{"compound": "orthorhombic strontium zinc oxide (100) deposited on benitoite-type BaTiSi3O9(0001)", "method": "r²SCAN+rVV10", "shortest interatomic distance across the interface [Å]": 1.60, "potential step due to the interface dipole [eV]": -1.82}
{"compound": "rock-salt indium monotelluride (111) deposited on orthorhombic silver thioarsenate (010)", "method": "r²SCAN+rVV10", "shortest interatomic distance across the interface [Å]": 2.42, "potential step due to the interface dipole [eV]": -1.09}
{"compound": "Fd-3m MgCu2(100) on Pnma GeSe(001)", "method": "r²SCAN+rVV10", "shortest interatomic distance across the interface [Å]": 2.28, "potential step due to the interface dipole [eV]": -0.47}
{"compound": "delafossite PtCoO2(0001) deposited on orthorhombic scandium aluminate (100)", "method": "r²SCAN+rVV10", "shortest interatomic distance across the interface [Å]": 1.99, "potential step due to the interface dipole [eV]": 0.41}